| formula | space group | system | theory | remark | substitutional energy [eV] |
|---|---|---|---|---|---|
| C<sub>2</sub>TeY<sub>4</sub> | P2<sub>1</sub>/m, no. 11 | Te-site Se, 1 of 4 replaced | r2SCAN | - | -0.79 |
| ordered MoSe<sub>0.5</sub>Te<sub>1.5</sub> | P1, no. 1 | Se-site P (site 1 of 2), 1 of 4 replaced | rVV10 | - | 0.90 |
| Cd<sub>5</sub>S<sub>3</sub>Se<sub>5</sub>Zn<sub>3</sub> | P3m1, no. 156 | S-site Te (site 1 of 3), 1 of 9 replaced | LDA | doubtful: it includes the strain energy of another functional's geometry | 0.52 |
| triclinic CaGe<sub>2</sub>O<sub>5</sub> | - | Ge-site Rh (site 1 of 3), 1 of 8 replaced | mBEEF | doubtful: it includes the strain energy of another functional's geometry | 2.93 |
| Cr3Si-type PtV<sub>3</sub> | - | vanadium-site Ta, 1 of 24 replaced | r2SCAN | - | 0.20 |
| TiCo2NiSi5 | P3m1 | Nb substituting for Ti, 1 in 4 | rev-vdW-DF2 | doubtful: it includes the strain energy of another functional's geometry | 0.52 |
| AsMg<sub>2</sub>P<sub>3</sub>Sn<sub>2</sub> | C2, no. 5 | Mg-site In, 1 of 12 replaced | TM | doubtful: it includes the strain energy of another functional's geometry | 1.54 |
| BaYBSe4 | P21/m | La substituting for Ba, 1 in 8 | PBEsol | - | 1.06 |
| Co<sub>2</sub>H<sub>3</sub>Mo<sub>2</sub>NaO<sub>10</sub> | C2/m, no. 12 | Co-site Ga, 1 of 4 replaced | optPBE-vdW | doubtful: it includes the strain energy of another functional's geometry | -1.85 |
| La2PdZnAs2O2 | P-4m2 | S substituting for As, 1 in 8 | optB88-vdW | doubtful: it includes the strain energy of another functional's geometry | -1.35 |
| As<sub>2</sub>In<sub>3</sub>P | P2<sub>1</sub>, no. 4 | In-site Sn (site 2 of 3), 1 of 12 replaced | PET-MAD-S 1.6+D3(BJ) (machine-learned potential) | - | 0.63 |
| Hf3Se | Cmcm | Sn substituting for Hf (15-fold site), 1 in 18 | r2SCAN+SOC | doubtful: it includes the strain energy of another functional's geometry | 0.97 |
| V | Im-3m, no. 229 | Co at a substitutional site, 1 of 32 replaced | r2SCAN | - | -0.54 |
| ordered GaP<sub>0.75</sub>As<sub>0.25</sub> | P222<sub>1</sub>, no. 17 | As-site Ge, 1 of 4 replaced | PBEsol | - | 1.25 |
| hexagonal Cd₃SSeTe | P6₃mc, hexagonal | Br dopant on a S site, 1 in 6 | PBEsol | - | 0.43 |
| NaCl-type SnTe | - | Te-site Ge, 1 of 16 replaced | PBEsol | doubtful | 1.44 |